Calculated properties

hybrid DFT (HSE06) run on Rb2K2SrCa3Sb4 (Fmm2, #42) (remark: doubtful: it includes the strain energy of another functional's geometry) finished: alloy formation enthalpy from the P4mm parent compounds RbKCa2Sb2 and RbKSr2Sb2 = 3.570 meV atom⁻¹